We ran DFT-HSE06 on Zn7S4Se3 (R3m) and found that its calculated smallest direct gap is 2.598 eV.